Simulation summary

According to PET-OMat-S (machine-learned potential), Hf4Sn2SiGeO16 [Pmmm, orthorhombic] (+0.5% uniaxial strain along [010]) has a volume per atom of 11.7 A^3/atom.

According to LAK, InGaN2 [R-3m] has a volume per atom of 11.3 A^3/atom.